Calculated properties

| Compound | Space group | Theory | Result | experimental value |
|---|---|---|---|---|
| RbB2F7 | Cm | r²SCAN | electronic permittivity 1.68; lowest optical vibration at Γ -27 cm⁻¹; highest vibration at Γ, with the longitudinal shift 1314 cm⁻¹ | - |
| trigonal Mg(N3)2 | P-3m1 | r²SCAN | electronic permittivity 2.53 | - |
| TlCl | Fm-3m | r²SCAN | electronic permittivity 4.05; lowest optical vibration at Γ 75 cm⁻¹; highest vibration at Γ, with the longitudinal shift 161 cm⁻¹ | TlCl (Pm-3m): electronic permittivity = 5 |
| monoclinic AlVO4 | C2/m | r²SCAN | electronic permittivity 4.71; lowest optical vibration at Γ 137 cm⁻¹; highest vibration at Γ, with the longitudinal shift 1077 cm⁻¹; mean frequency of the polar vibrations 272 cm⁻¹ | - |
| half-Heusler LiCdSb | - | r²SCAN | electronic permittivity 12.50; lowest optical vibration at Γ 127 cm⁻¹; highest vibration at Γ, with the longitudinal shift 264 cm⁻¹ | - |
| monoclinic NaLiV2O6 | C2/c | r²SCAN | electronic permittivity 3.45; lowest optical vibration 76 cm⁻¹; highest vibration at Γ, with the longitudinal shift 1022 cm⁻¹; width of negative permittivity between 770 and 1250 cm⁻¹ 0 cm⁻¹ | - |
| trigonal RbBe2F5 | P31m | r²SCAN | electronic permittivity 1.88; lowest optical vibration at Γ 79 cm⁻¹; highest vibration at Γ, with the longitudinal shift 1109 cm⁻¹; mean frequency of the polar vibrations 101 cm⁻¹ | - |
| orthorhombic Cs2AlBS4 | Fddd | r²SCAN | electronic permittivity 3.51 | - |
| orthorhombic CsLiHfSe3 | Cmcm | r²SCAN | electronic permittivity 6.27 | - |
| rhombohedral BiAlO3 | R3m | r²SCAN | electronic permittivity 5.31; lowest optical vibration at Γ 127 cm⁻¹; highest vibration at Γ, with the longitudinal shift 694 cm⁻¹; mean frequency of the polar vibrations 143 cm⁻¹ | - |
| rhombohedral LaLuN2 | R-3m | r²SCAN | electronic permittivity 12.61 | - |
| Hf2ZrSe6 | P-31m | r²SCAN | electronic permittivity 9.15; lowest optical vibration 55 cm⁻¹; highest vibration at Γ, with the longitudinal shift 241 cm⁻¹; largest principal refractive index 3.34; largest principal Born charge of Zr 7.22 e | - |